DFT-r2SCAN gives orthorhombic PtRh₆Mo₂ (Fmmm) a CIE L* of 88, an a* of 0.00, a CIELAB b* of 0.00 and a CIE 1976 a,b chroma of 0.00. DFT-r2SCAN predicts that orthorhombic Au₂PdBa₆ (Pnnm) has a nearest-neighbour Ba–Pd distance of 3.17 Å and a nearest-neighbour Ba–Au distance of 3.29 Å. r2SCAN+rVV10 shifted to the HSE06 gap gives monoclinic C₄H₅N₃S (P2₁/c) a refractive index n (λ → ∞) of 1.81, a high-frequency dielectric constant ε_∞ of 3.26, a n at 589 nm of 1.86, a birefringence in the long-wavelength limit of 0.262, a birefringence at a wavelength of 589 nm of 0.291 and an Abbe number of 19. DFT-r2SCAN gives rhombohedral Nb₂SnO₆ (R3m) a CBM effective mass of 6.90 m_0.